DFT results

hybrid DFT (HSE06) run on IrAuS2 (space group R-3m) finished: theoretical energy gap = 2.10 eV
hybrid DFT (HSE06) run on BaOsIrB2 (space group Fdd2) finished: theoretical energy gap = 0.00 eV
DFT (r2SCAN) run on CsTi2SbO6 (space group P63), (0001) surface (remark: may be polar) finished: surface energy σ = 0.23 J m⁻²
r2SCAN+rVV10 run on Pd3P2Se6S2 (space group P-3m1) finished: cell volume per atom = 25.0 A^3/atom
DFT (r2SCAN) run on cubic perovskite ZrBaO3 finished: clamped-ion dielectric permittivity ε(∞) = 4.48, frequency of the lowest Γ-point optical mode = 104 cm-1, highest optical phonon frequency for q → 0 including the nonanalytic term = 691 cm-1, mean polar phonon frequency = 126 cm-1; vs measured: electronic permittivity 4
rev-vdW-DF2 run on Be2BCON3 (space group P1) finished: density = 2.24 g/cm^3, energy relative to the most stable decomposition products = 104 meV atom⁻¹
hybrid DFT (HSE06) run on ZnSb2 (space group P41212) finished: cell volume per atom = 31.5 A^3/atom
r2SCAN+U run on AlMnBaF7 (10-1) surface (space group C2/c) finished: surface energy σ = 0.58 J m⁻²
DFT (r2SCAN) run on NiRuSi4 (space group P4/mmm) finished: E_f = -0.35 eV per atom
DFT (PBEsol) run on Ti2B2C (space group P63/mmc) finished: incompressibility = 262 GPa
DFT (PBEsol) run on GeSi2N4 (space group Fd-3m) finished: cell volume per atom = 8.8 A^3/atom
DFT (r2SCAN) run on Nb9PS8 (space group P-6m2) finished: magnetic moment per atom = 0.00 Bohr magnetons per atom
hybrid DFT (HSE06) run on ThBiNSe2 (space group P4/nmm) finished: E_f = -1.23 eV per atom
DFT (r2SCAN) run on V2CrMnSi (space group Cm) finished: MFP below which phonons contribute 50% of κ_lat at 300 K (r²SCAN, BTE) = 41.3 nm, 4-phonon to total scattering rate ratio for heat-carrying modes (phonon BTE, r2SCAN, 300 K) = 7.0 %
r2SCAN+U run on VZrO3 (space group R3c) finished: incompressibility = 174 GPa
DFT (r2SCAN) run on Mo2W2TlNa2O12 (space group P-4m2) finished: incompressibility = 218 GPa
DFT (r2SCAN) run on Ag2Li3F4 (space group P-3m1) finished: magnetic moment per atom = 0.00 Bohr magnetons per atom
DFT (r2SCAN) run on W2RhPt3 (space group C2) finished: magnetic moment per atom = 0.00 Bohr magnetons per atom
DD-RSH-CAM run on Al4MgCaC4 (space group P-3m1) finished: theoretical excess of the smallest direct bandgap over the fundamental bandgap at the DD-RSH-CAM level = 0.97 eV
DD-r2SCANH with spin-orbit coupling run on RaAg2GeO4 (space group I222) finished: theoretical energy gap = 2.38 eV
DFT (r2SCAN) run on SnIn2Ni3 (space group P6/mmm) finished: cell volume per atom = 17.0 A^3/atom
DFT (r2SCAN) run on ZnMn4FeN6 (space group C2/m) finished: incompressibility = 222 GPa
r2SCAN+rVV10 run on In7Ge2P7 (space group R3m) finished: shear modulus = 34 GPa, modulus of elasticity = 88 GPa
r2SCAN+rVV10 run on Al3Y3La3LiSe14 (space group P1) finished: shear modulus = 27 GPa, modulus of elasticity = 70 GPa